{"compound": "m-ZrO2", "system": "N–F defect pair (NO–FO), charge +1, spin 1/2, on the O site with 3 Zr at a mean 2.09 Å and the O site with 3 Zr at a mean 2.09 Å, about C1 symmetry, nucleus: O with 3 Zr at 2.04 to 2.18 Å, 2.73 Å from the atom with the most spin", "method": "HSE06", "remark": "this charge is never the stable one", "principal ¹⁷O hyperfine value (smallest in size) [MHz]": -7.89, "principal ¹⁷O hyperfine value (middle in size) [MHz]": -8.19, "principal ¹⁷O hyperfine value (largest in size) [MHz]": -27.0, "core-polarization part of the isotropic ¹⁷O hyperfine coupling [MHz]": 5.10}